First-principles data

- InGaZnO4 (amorphous, low density, 4.75 g/cm³), H atom (neighbours Zn at 1.63 Å (which has 2 O), In at 1.97 Å (5 O); nearest O at 2.86 and 2.88 Å) at an O vacancy holding one H (charge 0; as H on metal; the missing O was bonded to 2 In and 1 Zn; nearest metals Zn at 1.7 Å, In at 2.3 Å, In at 2.4 Å, Ga at 3.2 Å and Ga at 3.7 Å): r2SCAN (remark: not checked against measurements; a learned potential made the glass; this form is never the stable one in HSE06) isotropic ¹H hyperfine coupling 95 MHz, principal ¹H hyperfine value (smallest in size) 91.0 MHz, principal ¹H hyperfine value (middle in size) 92.0 MHz, principal ¹H hyperfine value (largest in size) 104 MHz